Calculated properties

compound; symmetry; case; theory; result
Nb2MoWS8; -; sheet, +0.5% biaxial strain in its plane; GFN1-xTB (tight binding); calculated band gap 0.00 eV
Zn6SeS2Te3; P31m; +1.6% biaxial strain in the (0001) plane; PBEsol+D3; "ΔE vs. the undeformed cell 4.182 meV/atom; direction-averaged in-plane stress σip (positive for tension) 1.687 GPa"
SnGe5Si2; R3m; -; DFT (PBE); "lattice parameter a 4.092 Å; cell length c 40.28 Å; calculated density 4.588 g/cm^3; average nearest-neighbour interatomic distance 2.484 Å; smallest first-neighbour distance of tin 2.586 Å; distance from Sn to its farthest first-shell neighbor 2.620 Å"
Zr₃TiO₆Te₂; Pm, no. 6; -; r2SCAN meta-GGA; calculated minimum direct energy gap 0.408 eV